DFT results

* monoclinic BeZnS2 (beryllium zinc sulfide) [Cm, monoclinic]: DFT-PBEsol bulk modulus 86 GPa
* orthorhombic PbI2 (lead iodide) [Cmc2_1, orthorhombic]: r²SCAN+rVV10 bulk modulus 14 GPa [observed: PbI2 (CdI2 type, P-3m1): bulk modulus = 15.44 GPa (298 K, adiabatic, Hill average from single-crystal constants, Brillouin scattering)]
* cubic Sr2ScTiO6 (strontium scandium titanium oxide) [Fm-3m, cubic]: DFT-PBEsol bulk modulus 156 GPa
* Hf3ZrMo2Si4 [Amm2]: PET-MAD-S 1.6 (machine-learned potential) bulk modulus 159 GPa
* monoclinic SrCa3Zr4N8 (strontium calcium zirconium nitride) [C2/m, monoclinic]: DFT-PBEsol bulk modulus 174 GPa
* monoclinic AlGa3Ge4Se4 [Pm, monoclinic]: r²SCAN+D3(BJ) bulk modulus 37 GPa
* trigonal intermetallic Ir2RhCo3 [P3m1, trigonal]: MACE-MPA-0 (machine-learned potential) bulk modulus 267 GPa
* monoclinic Cs2Li3I5 (cesium lithium iodide) [C2/m, monoclinic]: DFT-PBEsol bulk modulus 12 GPa
* monoclinic Ba2SrMg3O6 (barium strontium magnesium oxide) [C2, monoclinic]: DFT-HSE06 bulk modulus 88 GPa
* monoclinic CoNi3B4 (cobalt nickel boride) [Pm, monoclinic]: DFT-r2SCAN bulk modulus 287 GPa
* monoclinic Na4SiCN4 [C2/m, monoclinic]: SevenNet-0 (machine-learned potential) (remark: doubtful) bulk modulus 42 GPa
* orthorhombic BaPt3As (barium platinum arsenide) [Cmcm, orthorhombic]: MACE-MPA-0 (machine-learned potential) bulk modulus 112 GPa
* hexagonal intermetallic CaAu2In [P6_3/mmc, hexagonal]: SevenNet-l3i5 (machine-learned potential) bulk modulus 64 GPa
* Cd2ZnO3 [Imm2]: MACE-MPA-0 (machine-learned potential) bulk modulus 103 GPa
* SrMg2F6 [P-31m]: PET-MAD-S 1.6+D3(BJ) (machine-learned potential) bulk modulus 78 GPa
* tetragonal BaCuAs (barium copper arsenide) [I4_1md, tetragonal]: DFT-PBEsol bulk modulus 58 GPa